Compound  Symmetry  Theory  Bulk modulus calculated with the HSE06 hybrid functional [GPa]  Elastic shear modulus μ at the HSE06 level [GPa]  HSE06 Young's modulus [GPa]
SrBi3Fe3TiO12  R3  HSE06  108  47  123
Mg2Ge3O8  C2/m  HSE06  162  68  178.6